The reaction O-H* + Ru(tmm)(CO)3 → O-Ru(CO)3(tmm·H)* (Ru(tmm)(CO)3 = tricarbonyl(trimethylenemethane)ruthenium) at a full inhibitor layer of aniline (bound by aniline → C6H6N* + H*; 1.4 per nm²) on dried amorphous SiO2, with strained, exposed Si and 1.4 free OH per nm² (1.45 nm² cell, gas at 10 Pa) was studied in transition-state theory on HSE06-D3(BJ)//r²SCAN+rVV10 (remark: not checked against measurements; a higher saddle may lie on the way; an unconfirmed saddle; one patch of a glass that a learned potential made; the slab has a lower form; with estimated vibrations), where its Arrhenius activation energy for reaction from the adsorbed state (250 °C) equals 1.24 eV, its log10 of the surface reaction rate constant relative to the adsorbed state, k in s⁻¹, T = 250 °C equals 0.5, its base-10 logarithm of the reverse rate coefficient in s⁻¹ at 250 °C equals 2.5 and its log10(r_fwd / s⁻¹) per site at 250 °C, reverse reaction neglected equals -6.9.